DFT results

TaWGe2Si2 (space group P4/mmm), (110) surface, 4.6 Å film by HSE12s+SOC => WF 4.5 eV
(11$\bar{2}$0) InAu$_2$Sb surface (space group R$\bar{3}$m), 10.4-Å-thick slab by r2SCAN => WF 4.5 eV
(1 1 0) La$_2$H$_5$ surface (space group I4$_1$/amd), 9.7-Å-thick slab by LDA => WF 2.3 eV
TaW3 (space group Immm), (010) surface, 9.0 Å film by SOGGA => WF 4.7 eV
(10$\bar{1}$0) ScCu$_3$Ga$_2$ surface (space group P6$_3$/mmc), 10.7-Å-thick slab by PBEsol => WF 4.6 eV
(1 0 0) VGa$_3$ surface (space group I4/mmm), 9.2-Å-thick slab by PBEsol => WF 4.6 eV
(10$\bar{1}$0) Sc$_4$Ru$_3$Ga surface (space group R$\bar{3}$m), 5.2-Å-thick slab by HSEsol => WF 3.6 eV
(1 0 0) Pt$_4$CuSn surface (space group C2/m), 4.4-Å-thick slab by HSE06 => WF 5.2 eV
LaYPd2In4 (space group Amm2), (010) surface, 9.1 Å film by r2SCAN+D3(BJ)-ATM => WF 3.9 eV
(0 0 1) Nb$_3$Ga$_2$C surface (space group P4$_1$32), 3.5-Å-thick slab by r2SCAN => WF 3.8 eV
(1 1 0) Ca$_2$PtAu surface (space group P4/mmm), 9.9-Å-thick slab by PBEsol => WF 2.9 eV
(1 0 1) Sc$_4$Rh$_5$In surface (space group P4/mmm), 12.6-Å-thick slab by HISS => WF 3.3 eV
IrRhZn$_4$Si$_2$, (11$\bar{2}$0)-cut slab, about 8 Å thick, with platinum in place of the outermost iridium by v2-sregTM => WF 4.7 eV
(10$\bar{1}$0) MgLaPd$_2$ surface (space group R$\bar{3}$m), 7.8-Å-thick slab by HISS => WF 3.0 eV
AuCuIn, (001)-cut slab, roughly 14 angstroms thick, using the ordered phase's crystallographic axes by HSE06 => WF 4.3 eV
(1 0 1) V$_4$GaGe surface (space group P4/mmm), 11.7-Å-thick slab by r2SCAN (remark: doubtful) => WF 3.2 eV
AuBi, (001)-cut slab, about 12 Å thick, with silver in place of the outermost gold by optB88-vdW => WF 4.6 eV
(1 0 0) BaPt$_2$Zn$_4$ surface (space group P4$_2$/mnm), 3.9-Å-thick slab by LDA => WF 3.8 eV
(0 1 0) Ca$_3$Pd$_2$Sn$_3$ surface (space group C2/m), 6.9-Å-thick slab by PBEsol => WF 3.9 eV
La5RuTe4, (001) film, about 10 Å thick (on the ordered crystal's own axes), with Ir for the outermost Ru by HSE06 => WF 3.1 eV
(10$\bar{1}$0) InSbTe$_2$ surface (space group R$\bar{3}$m), 3.8-Å-thick slab by HSE06 => WF 4.8 eV
Co2NiAl5 (space group I4mm), (100) surface, 4.0 Å film by HSE12 => WF 4.4 eV
FePtNi (space group C2), (001) surface, 10.6 Å film by vdW-DF-cx => WF 5.1 eV
Mg2Ni4C (space group I41/amd), (001) surface, 11.2 Å film by BLYP => WF 3.1 eV